Calculated properties

With HSE06 on r2SCAN geometries, we obtain for an O atom (bonded to 2 In and 1 Ga; 3.80 Å from the defect) at interstitial H (charge +1; as a hydroxyl; nearest metals Ga at 2.3 Å, Zn at 2.4 Å, Zn at 2.5 Å, Ga at 2.6 Å and Zn at 3.2 Å) in amorphous InGaZnO<sub>4</sub> generated with a cooling rate of 3 K/ps (remark: such values missed their lab check; a learned potential made the glass) a ¹⁷O quadrupolar coupling constant C_Q of 4.36 MHz.